Computed values

* cyclo[C(CHCH)CHCHCHCHCH] adsorbed on Ru(0001): optB88-vdW//rev-vdW-DF2 (remark: the same calculation in rev-vdW-DF2 missed its lab check) formation energy w.r.t. CH₄(g) + H₂(g) 5.80 eV
* SiHN(CH3)2 adsorbed on Mo(111): rev-vdW-DF2 (remark: this method missed its lab check) ΔE_form (ref. CH₄(g), NH₃(g), SiH₄(g), H₂(g)) -1.29 eV
* interstitial molecular N₂ in low-density amorphous InGaZnO₄ (ρ = 5.53 g/cm³), site next to a void, relaxing at q = 0 to an N₂ molecule with no N–metal bonds, Fermi level at the CBM, referenced to gas-phase N₂: r2SCAN meta-GGA (remark: a learned potential made the glass; not checked against measurements; without dispersion; one site in one model) E_f (q = 0) -0.11 eV
* CH₃CHC* on Rh(111): RPBE//rev-vdW-DF2 (remark: the same calculation in rev-vdW-DF2 missed its lab check) formation energy w.r.t. CH₄(g) + H₂(g) 3.04 eV
* Cp adsorbed on Si-terminated CoSi2(111) precovered with 2.0 Co(Cp) per nm², in-plane cell area 1.49 nm²: r2SCAN+rVV10//rev-vdW-DF2 (remark: the same calculation in rev-vdW-DF2 missed its lab check on clean surfaces) formation energy w.r.t. CH₄(g) + H₂(g) 6.55 eV